Calculated properties

Formula & Functional & Remark & Result \\
\hline
H in Rh with 10000 ppm Ti at 150 °C and +1.5 GPa & GGA-PBE & positive pressure is hydrostatic tension & trap binding energy (E$_B$) 0.0320 eV \\
H in Rh with 10 ppm Cu at 145 °C & LDA & - & trap binding energy (E$_B$) 0.0765 eV; log₁₀ of the apparent diffusion constant in m²·s⁻¹ -13.04; decimal logarithm of the effective Sieverts solubility in mol·m⁻³·Pa^(−1/2) 0.142; common logarithm of the permeability in mol/(m s √Pa) -12.90 \\
H in Ti-doped Mo (10 ppm Ti, 55 °C) & GGA-PBE & - & trap binding energy (E$_B$) 0.206 eV \\